ScInS2 [P-3m1] / GGA-PBEsol / elastic constant C33 112.1 GPa / elastic constant C44 14.48 GPa / Voigt-Reuss-Hill Poisson ratio ν_VRH 0.310 / speed of sound (longitudinal, polycrystalline) 4.438 km/s / S-wave velocity of the polycrystalline material 2.329 km/s / Debye temperature from elastic constants 277.1 K
AgSc2CSn [No. 123] / r²SCAN / elastic constant C33 176.9 GPa / elastic constant C44 48.36 GPa / Voigt-Reuss-Hill Poisson ratio ν_VRH 0.260 / speed of sound (longitudinal, polycrystalline) 5.477 km/s / S-wave velocity of the polycrystalline material 3.120 km/s / Debye temperature from elastic constants 393.4 K
HfTaGe [No. 139] / HSE / elastic constant C33 328.8 GPa / elastic constant C44 90.12 GPa / Voigt-Reuss-Hill Poisson ratio ν_VRH 0.297
BaMgAg2Ta2O8 [No. 147] / r²SCAN / elastic constant C33 135.6 GPa / elastic constant C44 31.03 GPa / Voigt-Reuss-Hill Poisson ratio ν_VRH 0.336 / speed of sound (longitudinal, polycrystalline) 4.374 km/s / S-wave velocity of the polycrystalline material 2.172 km/s / Debye temperature from elastic constants 296.6 K
Sc3SnO2 [P63/mmc] / r²SCAN / elastic constant C33 219.7 GPa / elastic constant C44 86.08 GPa / Voigt-Reuss-Hill Poisson ratio ν_VRH 0.241 / speed of sound (longitudinal, polycrystalline) 6.641 km/s / S-wave velocity of the polycrystalline material 3.877 km/s / Debye temperature from elastic constants 522.6 K
ScNiGa5 [No. 123] / r²SCAN / elastic constant C33 177.9 GPa / elastic constant C44 38.63 GPa / Voigt-Reuss-Hill Poisson ratio ν_VRH 0.283 / speed of sound (longitudinal, polycrystalline) 4.926 km/s / S-wave velocity of the polycrystalline material 2.709 km/s / Debye temperature from elastic constants 357.1 K
Nb2MoRu [No. 123] / r²SCAN / elastic constant C33 432.4 GPa / elastic constant C44 78.97 GPa / Voigt-Reuss-Hill Poisson ratio ν_VRH 0.318 / speed of sound (longitudinal, polycrystalline) 6.157 km/s / S-wave velocity of the polycrystalline material 3.181 km/s / Debye temperature from elastic constants 418.6 K
Co2WAl3 [No. 115] / GGA-PBEsol / elastic constant C33 223.9 GPa / elastic constant C44 26.04 GPa / Voigt-Reuss-Hill Poisson ratio ν_VRH 0.368 / speed of sound (longitudinal, polycrystalline) 5.462 km/s / S-wave velocity of the polycrystalline material 2.495 km/s / Debye temperature from elastic constants 340.6 K
Hf3Mn2Ag [No. 123] / HSE / elastic constant C33 191.0 GPa / elastic constant C44 69.63 GPa / Voigt-Reuss-Hill Poisson ratio ν_VRH 0.273 / speed of sound (longitudinal, polycrystalline) 4.425 km/s / S-wave velocity of the polycrystalline material 2.473 km/s / Debye temperature from elastic constants 317.5 K
TaV5C4 [No. 83] / GGA-PBEsol / elastic constant C33 495.1 GPa / elastic constant C44 163.4 GPa / Voigt-Reuss-Hill Poisson ratio ν_VRH 0.267 / speed of sound (longitudinal, polycrystalline) 7.915 km/s / S-wave velocity of the polycrystalline material 4.462 km/s / Debye temperature from elastic constants 695.4 K
KBiRu2O6 [No. 123] / GGA-PBEsol / elastic constant C33 397.2 GPa / elastic constant C44 68.99 GPa / Voigt-Reuss-Hill Poisson ratio ν_VRH 0.321 / speed of sound (longitudinal, polycrystalline) 6.342 km/s / S-wave velocity of the polycrystalline material 3.255 km/s / Debye temperature from elastic constants 474.4 K
MgH12TeO9 [No. 146] / r²SCAN / elastic constant C33 41.44 GPa / elastic constant C44 10.07 GPa / Voigt-Reuss-Hill Poisson ratio ν_VRH 0.331 / speed of sound (longitudinal, polycrystalline) 4.715 km/s / S-wave velocity of the polycrystalline material 2.371 km/s / Debye temperature from elastic constants 383.1 K
Ca5In4Al [No. 123], on the lattice of Ca5Mg4Al / GGA-PBEsol / elastic constant C33 38.12 GPa / elastic constant C44 32.23 GPa / Voigt-Reuss-Hill Poisson ratio ν_VRH 0.222 / speed of sound (longitudinal, polycrystalline) 3.645 km/s / S-wave velocity of the polycrystalline material 2.178 km/s / Debye temperature from elastic constants 233.6 K
Mo3Ir2NiSi3 [No. 156] / GGA-PBEsol / elastic constant C33 311.3 GPa / elastic constant C44 46.59 GPa / Voigt-Reuss-Hill Poisson ratio ν_VRH 0.427 / speed of sound (longitudinal, polycrystalline) 5.065 km/s / S-wave velocity of the polycrystalline material 1.809 km/s / Debye temperature from elastic constants 244.3 K
Nb3TiB2Sn2 [P3m1], on the lattice of Nb3TiC2Sn2 / GGA-PBEsol / elastic constant C33 307.0 GPa / elastic constant C44 139.9 GPa / Voigt-Reuss-Hill Poisson ratio ν_VRH 0.276 / speed of sound (longitudinal, polycrystalline) 6.299 km/s / S-wave velocity of the polycrystalline material 3.505 km/s / Debye temperature from elastic constants 468.3 K
Ca3AsBrCl2 [No. 123], on the lattice of Ca3PBrCl2 / BLYP / elastic constant C33 92.75 GPa / elastic constant C44 19.01 GPa / Voigt-Reuss-Hill Poisson ratio ν_VRH 0.240 / speed of sound (longitudinal, polycrystalline) 5.003 km/s / S-wave velocity of the polycrystalline material 2.926 km/s / Debye temperature from elastic constants 315.0 K